DFT results

| Formula | Symmetry | Method | Theoretical density [g/cm3] | Cohesive energy [eV/atom] | experimental value |
|---|---|---|---|---|---|
| YSF (yttrium fluorosulfide) | P-62m | DFT (r2SCAN) | 4.72 | 5.96 | YSF (hexagonal β, P63/mmc): density = 3.93 g/cm³ (293 K, directly measured, not X-ray, direct density measurement) |
| WO2Br | Imm2 | DFT (r2SCAN) | 6.35 | 5.42 | - |